First-principles data

formula & space group & method & minimum vertical band gap from one-shot GW with spin-orbit coupling [eV] & calculated difference between the direct and fundamental band gaps (G0W0+SOC) [eV] \\
\hline
pyrite-type MgTe2 & Pa-3 & G0W0 from r2SCAN (with r2SCAN's spin-orbit coupling added) & 2.10 & 0.00 \\